Simulation summary

With TASK, we obtain for oxygen vacancy with incorporated nitrogen near the interface between amorphous Al2O3 and the amorphous SiO2 beneath it (d_int = 0.6 Å (in a-Al2O3, from interface #1)) (remark: one site in one model; one charge is only metastable; an unsure charge correction; the same calculation in HSE06 missed its lab check) a Fermi level above the amorphous Al2O3 VBM at which charge states +3 and +2 have equal formation energy of -1.22 eV.